{"compound": "bare Co(0001)", "system": "surface Co atom (bonded to H and 9 Co, and to C of the adsorbate; 0.1 Å above the adsorbate-free surface's top heavy atom) beside reacted Pt(MeCp)Me3 (split into C7H10Pt (on Co) and 2 × CH3 (on Co)), coverage 1.19 per nm²", "method": "r2SCAN ΔSCF on r2SCAN+rVV10 geometries", "remark": "its lab check passed, but had no case like this; other products may be lower; about the mean of a spin-split line", "Co 2p3/2 CLS relative to the substrate component [eV]": -0.02, "Co 2p3/2 initial-state shift vs. the substrate line [eV]": -0.10, "final-state (screening) contribution to the Co 2p3/2 binding energy shift from the substrate line [eV]": 0.08}